When a Bi-on-Se substitution (Bi_Se) (site 2 of 4) in trigonal ordered PtS₀.₄Se₁.₆ (space group P3̄m1, #164) (1 of 32 replaced) is calculated with PBE+D3(BJ), the substitution energy is 0.53 eV.
We ran PET-OMat-S (machine-learned potential) on a Ga-on-Al substitution (Ga_Al) in rhombohedral AlBSb₂ (space group R3m, #160) (1 of 7 replaced) and found that its substitution energy is -0.07 eV.
When Bi substituting for Sn in SnSi2Ge3 (space group P3m1) (1 in 4) is calculated with PBEsol (remark: doubtful: it includes the strain energy of another functional's geometry), the substitution energy is 0.90 eV.
We ran PBEsol on a Mn-on-Cr substitution (Mn_Cr) in rhombohedral Li₂Cr₃TeO₈ (space group R3̄m, #166) (1 of 6 replaced) and found that its substitution energy is 0.92 eV.
When a N-on-S substitution (N_S) in trigonal ordered HfS₀.₅Se₀.₅Te (space group P3m1, #156) (1 of 4 replaced) is calculated with optB88-vdW (remark: doubtful: it includes the strain energy of another functional's geometry), the substitution energy is 0.67 eV.
When a Hg-on-Ga substitution (Hg_Ga) (6-fold site) in triclinic Ru₃Ga₄ (space group P1̄, #2) (doped at 1 in 20, biaxially strained by -0.5% in the (100) plane) is calculated with MACE-MPA-0 (machine-learned potential), the substitution energy is 1.00 eV.
When a Nb-on-Hf substitution (Nb_Hf) in monoclinic ordered Hf₀.₅Ti₀.₅Si (space group P2₁/m, #11) (1 of 8 replaced) is calculated with MACE-MPA-0 (machine-learned potential), the substitution energy is 0.33 eV.
When a Ga-on-Zn substitution (Ga_Zn) in cubic ordered Cd₀.₇₅Zn₀.₂₅Te (space group P4̄3m, #215) (1 of 4 replaced) is calculated with PBEsol, the substitution energy is 0.83 eV.
When a Ga-on-Si substitution (Ga_Si) in tetragonal HfZr₂SiO₈ (space group I4̄, #82) (1 of 4 replaced) is calculated with PBE (remark: doubtful: it includes the strain energy of another functional's geometry), the substitution energy is 4.80 eV.
We ran WC on Te substituting for As (site 4 of 4) in In3GaAs4 (space group R3m) (1 in 16) (remark: doubtful: it includes the strain energy of another functional's geometry) and found that its substitution energy is 0.32 eV.
When a W-on-Ta substitution (W_Ta) in hexagonal ordered Ta₀.₅Nb₀.₅N (space group P6̄m2, #187) (1 of 8 replaced) is calculated with SevenNet-0 (machine-learned potential), the substitution energy is 2.11 eV.
We ran PBE on Mn substituting for Ti in Ti2CoNiSi8 (space group Cmmm) (1 in 4) and found that its substitution energy is 1.18 eV.
We ran PBEsol on an Al-on-Hg substitution (Al_Hg) in stannite-type Cu₂HgGeS₄ (doped at 1 in 4, biaxially strained by +1.5% in the (001) plane) and found that its substitution energy is -1.10 eV.
When a Mg-on-Na substitution (Mg_Na) in rhombohedral NaScO₂ (space group R3̄m, #166) (doped at 1 in 7, biaxially strained by +4.5% in the (0001) plane) is calculated with PBEsol, the substitution energy is 1.06 eV.
We ran r2SCAN+D3(BJ) on a vanadium-on-Zr substitution in a sheet of TiZrNTe₂ (1 of 7 replaced) (remark: doubtful: it includes the strain energy of another functional's geometry) and found that its substitution energy is 1.64 eV.
We ran PET-OMat-S (machine-learned potential) on Fe substituting for W (site 1 of 4) in W4SeTe7 (space group Pm) (1 in 8) (remark: doubtful: it includes the strain energy of another functional's geometry) and found that its substitution energy is 1.02 eV.
We ran MACE-MPA-0 (machine-learned potential) on Mo substituting for Zr in Zr2InN (space group P63/mmc) (1 in 16) and found that its substitution energy is 1.88 eV.
When a Mg-on-Ti substitution (Mg_Ti) in orthorhombic TiSi (space group Cmmm, #65) (1 of 16 replaced) is calculated with r2SCAN, the substitution energy is 1.55 eV.
We ran PBE+D3(BJ) on a Bi-on-S substitution (Bi_S) (site 2 of 2) in hexagonal WSeS (space group P6̄m2, #187) (1 of 12 replaced) and found that its substitution energy is 2.94 eV.
We ran PBEsol on a Bi-on-Pb substitution (Bi_Pb) in trigonal PbSn₂SSe₂ (space group P3m1, #156) (1 of 4 replaced) and found that its substitution energy is 0.93 eV.
When W substituting for Ti in B2 TiRu (space group Pm-3m) (1 in 16) is calculated with PET-MAD-S 1.6 (machine-learned potential), the substitution energy is 1.86 eV.
When I at a substitutional site (I_Te) in trigonal Te (1 of 27 replaced) is calculated with MACE-MPA-0 (machine-learned potential) (remark: doubtful), the substitution energy is -0.58 eV.
When a Sc-on-La substitution (Sc_La) in 2H-LaBr₂ (space group P6₃/mmc, #194) (1 of 8 replaced) is calculated with PET-OMat-S (machine-learned potential) (remark: doubtful: it includes the strain energy of another functional's geometry), the substitution energy is 0.98 eV.
We ran MS2 on a C-on-N substitution (C_N) (site 3 of 4) in rhombohedral GeSi₂N₄ (space group R3m, #160) (1 of 16 replaced) (remark: doubtful: it includes the strain energy of another functional's geometry) and found that its substitution energy is 3.80 eV.
When an I-on-Se substitution (I_Se) (next to 1 Pt and 2 Sn) in monoclinic SnPtS₂Se₂ (space group Pm, #6) (1 of 8 replaced) is calculated with r2SCAN+D3(BJ), the substitution energy is 0.38 eV.
When a Ti-on-Ta substitution (Ti_Ta) (site 1 of 2) in trigonal TaSiC₂ (space group P3m1, #156) (1 in every 8, with +1.5% equibiaxial strain parallel to (0001) in the ordered crystal's frame) is calculated with PET-OMat-S (machine-learned potential), the substitution energy is -0.70 eV.
When a C-on-N substitution (C_N) in tetragonal Zr₃N₄ (space group I4₁/amd, #141) (1 of 16 replaced) is calculated with SevenNet-l3i5 (machine-learned potential), the substitution energy is 2.98 eV.
We ran PET-OMat-S (machine-learned potential) on a Hf-on-Sc substitution (Hf_Sc) in cubic Sc₄Ir₇Si₆ (space group Im3̄m, #229) (1 of 8 replaced) and found that its substitution energy is 0.09 eV.
When an In-on-W substitution (In_W) in trigonal ordered W₀.₅Mo₀.₅S₁.₅Te₀.₅ (space group P3m1, #156) (1 of 4 replaced) is calculated with r2SCAN+rVV10 (remark: doubtful: it includes the strain energy of another functional's geometry), the substitution energy is 4.15 eV.
We ran PBEsol on a S-on-Se substitution (S_Se) in cubic NiSe₂ (space group Pa3̄, #205) (1 of 16 replaced) and found that its substitution energy is 0.04 eV.
When a P-on-O substitution (P_O) (4-fold site) in trigonal ordered Hg₀.₅Zn₀.₅O (space group P3m1, #156) (1 of 18 replaced) is calculated with PBEsol, the substitution energy is 2.88 eV.
We ran PBE on a Cl-on-O substitution (Cl_O) (site 2 of 4) in monoclinic Ca₂GeO₄ (space group P2₁/c, #14) (1 of 16 replaced) (remark: doubtful: it includes the strain energy of another functional's geometry) and found that its substitution energy is 3.22 eV.